Computed values

PET-OMat-S (machine-learned potential) gives the Pd7V5(100) surface (space group C2/m, #12) (film thickness 4.1 Å) a γ_surf of 1.98 J/m^2.
r2SCAN+rVV10+SOC gives the Cd2Ba(110) surface (space group Imma, #74) (film thickness 4.4 Å) a γ_surf of 0.70 J/m^2.
r2SCAN meta-GGA predicts that the (110) surface of Zr3Ni (space group Cmcm) (12.3 Å film) has a γ_surf of 1.93 J/m^2.
r2SCAN meta-GGA predicts that the Ag3AuLa3(100) surface (space group Imm2, #44) (film thickness 7.4 Å) has a γ_surf of 0.90 J/m^2.
DFT-LDA predicts that the NiAs-type MgTe(11-20) surface (film thickness 12.5 Å) (remark: doubtful: it includes the strain energy of another functional's geometry) has a γ_surf of 0.65 J/m^2.
SevenNet-l3i5 (machine-learned potential) predicts that the (100) surface of LiLaSn2 (space group Cmcm) (11.3 Å film) has a γ_surf of 0.50 J/m^2.
HSE06 hybrid DFT gives the (110) surface of EuIn4 (space group C2/m) (8.8 Å film) (remark: doubtful: it includes the strain energy of another functional's geometry) a γ_surf of 0.55 J/m^2.
MACE-MPA-0+D3(BJ) (machine-learned potential) predicts that the Al2Ru(101) surface (space group I4/mmm, #139) (film thickness 8.8 Å) has a γ_surf of 2.52 J/m^2.
MACE-MPA-0 (machine-learned potential) predicts that the AlGaIrCa(11-20) surface (space group R3m, #160) (film thickness 12.8 Å) has a γ_surf of 0.99 J/m^2.
DFT-LDA predicts that the MoTa(001) surface (space group Pmmm, #47) (film thickness 11.4 Å) (remark: doubtful: it includes the strain energy of another functional's geometry) has a γ_surf of 3.09 J/m^2.
DFT (PBEsol) predicts that the Sc6Te3SeS2(010) surface (space group C2/m, #12) (film thickness 11.6 Å) has a γ_surf of 1.07 J/m^2.
MACE-MPA-0 (machine-learned potential) gives the NiTaGe(001) surface (space group Pnma, #62) (film thickness 7.1 Å) a γ_surf of 2.24 J/m^2.
DFT (PBEsol) gives the Al3MoTi2(100) surface (space group Cmmm, #65) (film thickness 6.1 Å) a γ_surf of 1.90 J/m^2.
DFT (PBEsol) predicts that the BiAu2Pd2(100) surface (space group P4/mbm, #127) (film thickness 14.5 Å) has a γ_surf of 1.20 J/m^2.
PET-OMat-S (machine-learned potential) predicts that the Al4CoSc2Ge2(100) surface (space group I4/mmm, #139) (film thickness 8.0 Å) has a γ_surf of 1.30 J/m^2.
HSE06 hybrid DFT gives the CuNaC2(110) surface (space group P4/mmm, #123) (film thickness 13.1 Å) a γ_surf of 0.16 J/m^2.
DFT-LDA gives the ZnTa2Ti2(100) surface (space group Fmmm, #69) (film thickness 5.2 Å) (remark: doubtful: it includes the strain energy of another functional's geometry) a γ_surf of 2.52 J/m^2.
PET-MAD-S 1.6 (machine-learned potential) predicts that the (11-20) surface of BaSrRhGe (space group R3m) (6.5 Å film) has a γ_surf of 0.64 J/m^2.
r2SCAN meta-GGA gives the Ni3Sn-type InNi3(0001) surface (film thickness 10.4 Å) a γ_surf of 1.61 J/m^2.
HSE06 hybrid DFT gives the CuAgF6(11-20) surface (space group R-3, #148) (film thickness 7.9 Å) (remark: doubtful: it includes the strain energy of another functional's geometry) a γ_surf of 0.56 J/m^2.
HSE06 hybrid DFT predicts that the AlW5Ta6(001) surface (space group Immm, #71) (film thickness 13.6 Å) (remark: doubtful: it includes the strain energy of another functional's geometry) has a γ_surf of 3.28 J/m^2.
r2SCAN meta-GGA gives the Cu3Ca(11-20) surface (space group R-3m, #166) (film thickness 4.1 Å) a γ_surf of 1.14 J/m^2.
DFT (PBEsol) gives the InSrClBr2(010) surface (space group P21/m, #11) (film thickness 14.1 Å) a γ_surf of 0.20 J/m^2.
PET-OMat-S (machine-learned potential) gives the IrFeLaSi2(100) surface (space group I-4m2, #119) (film thickness 12.2 Å) a γ_surf of 1.72 J/m^2.
r2SCAN meta-GGA predicts that the SnGaCu2La(100) surface (space group P4/nmm, #129) (film thickness 4.4 Å) (remark: doubtful: the cells may differ in a second way, such as a distortion that only some of them made, so their differences needn't come from the stated change) has a γ_surf of 1.17 J/m^2.
HSE06 hybrid DFT gives the (100) surface of WTaAs3 (space group C2/m) (11.0 Å film) (remark: doubtful: it includes the strain energy of another functional's geometry) a γ_surf of 0.73 J/m^2.
DFT (PBEsol) predicts that the (001) surface of LiPoO2Br (space group P21/m) (14.3 Å film) has a γ_surf of 0.79 J/m^2.
DFT (PBEsol) gives the (110) surface of InGaSb2 (space group Pmc21) (11.6 Å film) (remark: doubtful: the k-mesh, or the interpolation on it, may be too coarse) a γ_surf of 0.43 J/m^2.
HSE06 hybrid DFT predicts that the GaIrSc(10-10) surface (space group P-62m, #189) (film thickness 18.2 Å) (remark: doubtful: it includes the strain energy of another functional's geometry) has a γ_surf of 1.69 J/m^2.
optPBE-vdW predicts that the BaSrZn2SiSn(11-20) surface (space group P3m1, #156) (film thickness 8.9 Å) (remark: doubtful: it includes the strain energy of another functional's geometry) has a γ_surf of 0.77 J/m^2.
WC gives the RhCaGeSi2(100) surface (space group I4mm, #107) (film thickness 4.2 Å) (remark: doubtful: it includes the strain energy of another functional's geometry) a γ_surf of 1.19 J/m^2.
DFT (PBEsol) predicts that the ZnHgBe2S4(010) surface (space group Cm, #8) (film thickness 3.7 Å) has a γ_surf of 0.28 J/m^2.